Formula & Symmetry & System & Method & Remark & Result \\
\hline
Cu5Au6 & I4/mmm & (001) surface & r²SCAN & - & surface energy per unit area 0.85 J m⁻² \\
V5SiC2 & Cmcm & (001) surface & r²SCAN & - & electron work function 4.14 eV \\
rock-salt MgS & Fm-3m & Se on S's site & the study of a defect (r²SCAN, against HSE06's band edges, with one trapped carrier's self-interaction removed) & - & E$_{form}$ (mid-gap Fermi level, growth conditions favoring the defect) 0.13 eV \\
Cu$_2$NiTeO$_6$ & Ibca, no. 73 & - & r²SCAN+U & - & volume 10.9 Å3/atom \\
Mg2Ge3O8 & C2/m & - & r²SCAN+U, scaled to measurement & - & Mn²⁺ luminescence energy from r2SCAN+U 1.78 eV \\
Ba$_8$In$_8$O$_{19}$(1 3 $\bar{1}$) surface & Cm, no. 8 & - & r²SCAN & may be polar & surface energy per unit area 0.99 J m⁻² \\
Ba3LaIr2O9 & P63/mmc & - & r²SCAN & the magnetic order is undecided & maximum local magnetic moment 0.18 μB; magnetization 0.05 T; abs((N_↑ − N_↓)/(N_↑ + N_↓)) at E$_F$ 70 %; energy of the lowest non-ferromagnetic order relative to the ferromagnetic state 3 meV per magnetic atom \\
Nb2Ni3Ga & P63/mmc & (11-20) surface, slab: large & r²SCAN & - & r²SCAN ΔE$_{ads}$(F) -1.722 eV \\
ordered Sn$_{0.5}$Ge$_{0.5}$Te & Pm, no. 6 & - & r²SCAN+rVV10 & - & total magnetic moment per atom 0.00 μ_B/atom \\
Ti$_2$SiN & P6$_3$/mmc, no. 194 & dilute limit of O doping & r²SCAN & - & ΔH$_{sol}$(O on N site) -3.77 eV; enthalpy of solution of O substituting for N at the solubility limit 0.74 eV; O_N defect relaxation volume ΔV$_{rel}$ -0.3 Å3 \\
Na$_3$Ba$_9$Rh$_2$ & P$\bar{3}$m1, no. 164 & - & r²SCAN & - & formation energy from the elements -0.16 eV/atom \\
Fe$_3$Al$_2$Si$_4$(0 2 3) surface & Cmcm, no. 63 & without spin polarization & r²SCAN & - & surface energy per unit area 2.10 J m⁻² \\
Ti$_7$RuO$_{16}$ & Immm, no. 71 & - & r²SCANh & - & maximum local magnetic moment 1.15 μB; magnetization 0.00 T; energy of the lowest non-ferromagnetic order relative to the ferromagnetic state -4 meV per magnetic atom \\
Li2ZnSnO4 & I-4m2 & - & r²SCAN & - & total magnetic moment per atom 0.00 μ_B/atom \\
GdPd$_2$In & Fm$\bar{3}$m, no. 225 & - & r²SCAN & - & calculated density 10.27 g cm⁻³; decomposition energy (negative if stable) 30 meV per atom; cohesive energy 4.46 eV/atom; DOS at E$_F$ 0.52 per eV per atom \\
Y$_2$Si$_3$ & P$\bar{1}$, no. 2 & - & GGA-PBEsol & - & modulus of rigidity 57 GPa; modulus of elasticity in tension 140 GPa \\